Calculated properties

the gas-phase dissociative electron attachment e⁻ + Ti(NEtMe) → Ti + NEtMe⁻; r²SCAN-D4//ωB97X-D3(BJ) (remark: not checked against measurements; a ground state's spin is unsure); thermochemical threshold energy at 0 K 2.96 eV
Cl-atom loss on electron ionization of gaseous SnCl3(NSi2H6) (products: SnCl2(NSi2H6)⁺ + Cl + 2 e⁻); PBE0-D3(BJ)//ωB97X-D3(BJ) (remark: not checked against measurements); thermochemical threshold energy at 0 K 11.48 eV
fragmentation of gaseous CF3COOH into CF3CO and OH⁻ upon electron capture, parent molecule: trifluoroacetic acid; CCSD(T)//ωB97X-D3(BJ) (remark: not checked against measurements); thermochemical threshold energy at 0 K 2.86 eV
the gas-phase ion-pair formation e⁻ + MnI(CO)4 → Mn(CO)4⁺ + I⁻ + e⁻; ωB97M-V//ωB97X-D3(BJ) (remark: not checked against measurements; far from the other functionals; a ground state's spin is unsure); thermochemical threshold energy at 0 K 6.41 eV
H-atom loss on electron ionization of gaseous HCO (products: CO⁺ + H + 2 e⁻); B2GP-PLYP-D3(BJ)//ωB97X-D3(BJ) (remark: not checked against measurements); thermochemical threshold energy at 0 K 14.69 eV
gas-phase ion-pair formation e⁻ + Mo(NtBu)2(OH) → Mo(NtBu)(OH)⁻ + NtBu⁺ (rearranged) + e⁻; B2GP-PLYP-D3(BJ)//ωB97X-D3(BJ) (remark: not checked against measurements; spin-contaminated); thermochemical threshold energy at 0 K 9.98 eV
H⁺ fragment ion production via e⁻ + OsH4 → OsH3 + H⁺ + 2e⁻ in the gas phase; r²SCAN-D4//ωB97X-D3(BJ) (remark: not checked against measurements); thermochemical threshold energy at 0 K 16.62 eV
gas-phase dissociative electron attachment e⁻ + SnCp → Sn⁻ + Cp; CCSD(T)//ωB97X-D3(BJ) (remark: not checked against measurements); thermochemical threshold energy at 0 K 1.15 eV
dissociative ionization of gaseous TeO2(OH) to TeO2⁺ + OH + 2e⁻ by electron impact; B2GP-PLYP-D3(BJ)//ωB97X-D3(BJ) (remark: not checked against measurements); thermochemical threshold energy at 0 K 12.17 eV
Zn(SiCl3) + Cl⁻ channel of DEA to gaseous Zn(SiCl3)Cl; B2GP-PLYP-D3(BJ)//ωB97X-D3(BJ) (remark: not checked against measurements); thermochemical threshold energy at 0 K 0.90 eV
gas-phase ion-pair formation e⁻ + SiMe2(NCO) → SiMe2⁺ + NCO⁻ + e⁻; CCSD(T)//ωB97X-D3(BJ) (remark: not checked against measurements); thermochemical threshold energy at 0 K 8.32 eV
electron-induced cleavage of a free Mo(CO)(PF3) molecule into neutral Mo(PF3), the CO⁺ fragment ion and 2 outgoing electrons; r²SCAN-D4//ωB97X-D3(BJ) (remark: not checked against measurements; a ground state's spin is unsure); thermochemical threshold energy at 0 K 15.93 eV
electron-impact fragmentation of RhF3 gas into the cation RhF2⁺ and the atomic anion F⁻; CCSD(T)//ωB97X-D3(BJ) (remark: not checked against measurements); thermochemical threshold energy at 0 K 9.99 eV
the gas-phase ion-pair formation e⁻ + TaCl4(OSiH3) → TaCl3(OSiH3)⁺ + Cl⁻ + e⁻; r²SCAN-D4//ωB97X-D3(BJ) (remark: not checked against measurements); thermochemical threshold energy at 0 K 6.82 eV
gas-phase dissociative ionization e⁻ + MgCp2 → MgCp + Cp⁺ + 2 e⁻; r²SCAN-D4//ωB97X-D3(BJ) (remark: not checked against measurements); thermochemical threshold energy at 0 K 11.51 eV
gas-phase dissociative electron attachment e⁻ + SiMe2(OH) → SiMe(OH)⁻ + CH3; r²SCAN-D4//ωB97X-D3(BJ) (remark: not checked against measurements); thermochemical threshold energy at 0 K 2.09 eV
RhF4 + F⁻ channel of DEA to gaseous RhF5; ωB97M-V//ωB97X-D3(BJ) (remark: not checked against measurements); thermochemical threshold energy at 0 K -1.95 eV
H⁺ fragment ion production via e⁻ + GaH2(PH3) → GaH(PH3) + H⁺ + 2e⁻ in the gas phase; CCSD(T)//ωB97X-D3(BJ) (remark: not checked against measurements); thermochemical threshold energy at 0 K 15.51 eV
gas-phase dissociative electron attachment e⁻ + TiCl4(OMe2) → TiCl4⁻ + Me2O; r²SCAN-D4//ωB97X-D3(BJ) (remark: not checked against measurements); thermochemical threshold energy at 0 K -2.06 eV
gas-phase dissociative ionization e⁻ + SnF4(thf) → SnF4 + THF⁺ + 2 e⁻, thf: tetrahydrofuran; ωB97M-V//ωB97X-D3(BJ) (remark: not checked against measurements); thermochemical threshold energy at 0 K 10.30 eV
Cl⁺ fragment ion production via e⁻ + WCl3 → WCl2 + Cl⁺ + 2e⁻ in the gas phase; ωB97M-V//ωB97X-D3(BJ) (remark: not checked against measurements; a ground state's spin is unsure); thermochemical threshold energy at 0 K 17.44 eV
H-loss channel forming TeF⁻ in DEA to gaseous TeHF; ωB97M-V//ωB97X-D3(BJ) (remark: not checked against measurements); thermochemical threshold energy at 0 K 0.47 eV
reaction Mo(O2CH)3(g) + e⁻ → Mo(O2CH)2⁺(g) + O2CH⁻(g) + e⁻; ωB97M-V//ωB97X-D3(BJ) (remark: not checked against measurements); thermochemical threshold energy at 0 K 8.66 eV
the gas-phase dissociative electron attachment e⁻ + ZnCl(NSi2H6) → ZnCl + NSi2H6⁻; B2GP-PLYP-D3(BJ)//ωB97X-D3(BJ) (remark: not checked against measurements); thermochemical threshold energy at 0 K 1.01 eV